According to r²SCAN+rVV10, BuSH adsorbed on fluorinated monoclinic HfO2(-111), with 18.3 F per nm² (not dissociated, surface concentration 0.76E14 cm-2) (remark: the surface is metastable, as it has a lower form; a bond of the surface opens) has a shortest bond from adsorbate S to surface Hf of 2.90 Å.